Calculated properties

Ti2HfBa3O9 (P4mm) (-3% uniaxial strain along [001], other dimensions held) was studied in GGA-PBE (remark: doubtful), where its hole conductivity effective mass (directional harmonic mean) equals 1.272 m_e.